Simulation summary

crystal; space group; system; functional; average volume per atom [Å³ per atom]
BiCsSr; P4/nmm, tetragonal; at 3 GPa; r2SCAN; 43.6
C3Si5; Pmm2, orthorhombic; -; PET-OMAD-S (machine-learned potential); 12.8
Ba2SrWS6; C2/m; -; HSE06; 26.6
AsBGaP; R3m, rhombohedral; +2.4% biaxial strain in the (0001) plane; r2SCAN; 17.6
Fe9Mn2Pd; P4/mmm, tetragonal; -; SevenNet-l3i5 (machine-learned potential); 11.9
AuIn; Pnma; +3.6% uniaxial strain along [100]; r2SCAN+SOC; 21.1
Co2FeNiPt4; P2/m, monoclinic; +1% biaxial strain in the (100) plane; PET-OMat-S (machine-learned potential); 13.6
Ba2LuBiO6; P4/mmm; P4/mmm order with 67% unlike pairs; PBEsol; 15.5